TlInF3 (C2/m) | r²SCAN | calculated bandgap 2.4 eV
InGaZnO₄ (R3m, no. 160) | MN12-SX | calculated largest Eg near the Fermi energy 2.480 eV | calculated energy of the lowest unoccupied state relative to the highest occupied state 2.480 eV; vs lab value: InGaZnO4 (R-3m): band gap = 3.5 eV (single crystal)
NbW₂(100) surface (Cmmm, no. 65), 8.0 Å film | r²SCAN+rVV10 (remark: doubtful: it includes the strain energy of another functional's geometry) | surface energy σ 4.1 J/m²
Pd₂Ni₃GeSi₃(010) surface (Amm2, no. 38), 5.4 Å film | HSEsol | mean density of states in a window of roughly ±0.2 eV centred on EF 0.437 states/eV per atom
InGa6AlN8 (F-43m), neutral In interstitial, 32-atom cell, from the pure elements | SevenNet-0+D3(BJ) (machine-learned potential) | formation enthalpy 7.6 eV
Cd₄Sn₂SeS₇ (Pm, no. 6) | r²SCAN | V/N 27 Å^3/atom
Cd₂In₂O₅ (R3m, no. 160) | LDA (remark: doubtful: the gap is so narrow that the bands may be crossed or inverted) | calculated minimum direct energy gap 0.044 eV
In₅GaPSb₅ (Cm, no. 8), Mg substitutional on In (MgIn) (site 1 of 5), 1 in 15 | HSE | substitution energy E_sub 0.2 eV
SnGe7Te4 (Cm) | HSE (remark: doubtful: it includes the strain energy of another functional's geometry) | ΔH_mix relative to Sn₂Te (Cmcm) and Ge₂Te (Cmcm) 25.10 meV atom⁻¹
ordered YGa₁.₅Al₁.₅ (R3̄m, no. 166) | MACE-MPA-0 (machine-learned potential) | bulk modulus 69 GPa
IrRh₂(001) surface (I4₁/amd, no. 141), 17.1 Å film | r²SCAN | work function φ 5.4 eV
alpha-Mg₂C₃, Re substitutional on Mg (ReMg), 1 in 16 | TM (remark: doubtful: the moment doesn't fit the electron count, so bands are partly filled on this k-mesh) | calculated energy of the lowest unoccupied state relative to the highest occupied state 0.000 eV
SrCaCu₂As₂(112̄0) surface (P3̄m1, no. 164), 6.3 Å film | r²SCAN | E_vac − E_VBM 4.0 eV
Sr2Bi2O2Te3 (C2/m), neutral He interstitial, 27-atom cell, from the pure elements | HSE (remark: doubtful: it includes the strain energy of another functional's geometry) | formation enthalpy 0.7 eV
Zr3GeSi (C2/m) | r²SCAN+SOC | mean density of states in a window of roughly ±0.4 eV centred on EF 0.682 states/eV per atom
ordered In₀.₆₂₅Ga₀.₃₇₅Te (I4/mmm, no. 139), neutral Ga on the Te site (GaTe) (next to 1 Ga and 5 In), 32-atom cell | LDA | mean density of states in a window of roughly ±0.4 eV centred on EF 0.395 states/eV per atom